- monolayer of HfSe2 atop a polar Ga2Se3 monolayer isostructural with α-In2Se3, 1×1 polar layer strained to the 1×1 HfSe2 lattice, with its polarization and tetrahedrally coordinated side toward the overlayer: rev-vdW-DF2 (remark: not checked against measurements; rough, as the gap is nearly or fully closed) valence band discontinuity (Ev of HfSe2 minus Ev of the polar layer) -0.487 eV, energy of the highest HfSe2 valence state with respect to the vacuum underneath the polar layer -6.505 eV, conduction band offset ΔEc (HfSe2 minus polar layer) -1.018 eV, vacuum-aligned CBM of HfSe2 (vacuum reference below the polar layer) -6.020 eV
- beta-trisilicon tetranitride in #176, Ge substituting for N, most stable configuration of each charge state: DD-r2SCAN (remark: not checked against measurements) P_min (q = +1, EF at VBM), lowest principal value of the elastic dipole tensor Pij (P > 0 for expansion) 4.6 eV, intermediate principal value of the elastic dipole tensor (positive = expansive) for charge state +1, Fermi level at the VBM 37.3 eV, highest principal component of the elastic dipole tensor, P_max (charge state +1, Fermi level at the valence band maximum, positive for expansion of the host) 37.3 eV
- atomic H adlayer on Al/Rh-terminated RhAl(110), supercell area of 1.01 nm²: optB88-vdW//rev-vdW-DF2 (remark: not checked against measurements) integral formation energy per adsorbate at 15.8 nm⁻², referred to gaseous H2 -0.20 eV, integral formation energy per adsorbate at 17.8 nm⁻², referred to gaseous H2 -0.12 eV, integral formation energy per adsorbate at 21.8 nm⁻², referred to gaseous H2 0.00 eV, integral formation energy per adsorbate at 23.7 nm⁻², referred to gaseous H2 0.06 eV
- monoclinic indium gallium zinc oxide in #10, complex of an interstitial F atom and F substituting for O, Ga and Zn ordered in rows, charge +2, spin 1, on the O site with 2 Ga and 2 Zn at a mean 1.99 Å, about C1 symmetry, nucleus: O with 1 Ga at 1.94 Å and 2 Zn at 2.05 Å, with the most spin: HSE06 hybrid DFT (remark: the defect's images may have set the spin's place) oxygen-17 hyperfine interaction tensor eigenvalue closest to zero 32.4 MHz, intermediate-magnitude principal value of the ¹⁷O hyperfine tensor 32.7 MHz, principal component of A(¹⁷O) with the largest absolute value -145 MHz, core correction A1c to the ¹⁷O Fermi-contact hyperfine coupling 50.9 MHz
- SiO2(101) (α-cristobalite, 4.9 F/nm²), etch step (*O)SiF3 + CHF3(g) → *OCHF2 + SiF4(g) (CHF3 breaking the last Si-O back bond; once the site has reacted with 2 HF), cell area 1.63 nm²: RPBE//r2SCAN+rVV10 (remark: r2SCAN+rVV10 missed its lab check on barriers) barrier height ΔE‡ above the adsorbed pre-reaction complex 3.13 eV, barrier height relative to the separated reactants 3.28 eV, reverse barrier from the adsorbed products 3.22 eV, overall activation energy (maximum energy rise from any state to any later state, desorption included) 3.28 eV
- monoclinic HfO2 in P21/c, interstitial Mo, charge -1, spin 1/2, about C1 symmetry, nucleus: Hf with 7 O at 2.04 to 2.25 Å, 5.28 Å from the atom with the most spin: DD-PBE0 on HSE06 geometries Voronoi spin population of the atom 0.006 electrons
- dissociation of adsorbed CH2NH2 into adsorbed CH2 and NH2 on the Si-terminated (112) surface of tetragonal WSi2: rev-vdW-DF2 r(C···N) of the scissile bond in the transition structure 2.02 angstrom, magnitude of the TS imaginary frequency with the slab atoms held fixed 547 cm^-1, net adsorbate charge at the transition state from Bader analysis -1.05 e, ZPE difference between transition state and initial state -0.10 eV
- reactant complex of the gas-phase ligand exchange Mo(CH2CHCH2)Cp(CO)2 + Zn(C2H5)2 → Mo(C2H5)Cp(CO)2 + Zn(CH2CHCH2)(C2H5), S = 0: ωB97M-V//ωB97X-D3(BJ) (remark: not checked against measurements) relative enthalpy ΔH at 298 K (isolated reactants taken as zero) 21.8 kJ mol⁻¹